Within PBEsol, L1₁-ordered PtCu is found to have an atomic volume of 13 Å3/atom.
Al2NP [P3m1] (-3% biaxial strain in the (0001) plane) was studied in optB88-vdW, where its atomic volume equals 15 Å3/atom.